Computed values

According to r2SCAN, Ga-substituted wurtzite Zn0.67Mg0.33O (cation-site fraction 8.33%) with compensating cation vacancies (cation-site fraction 4.17%) (stress-free, one quasi-random Zn26Mg16Ga4O48 cell) (remark: not checked against measurements) has a clamped static relative permittivity perpendicular to the c axis of 7.47 and a clamped static relative permittivity along the c axis of 9.08.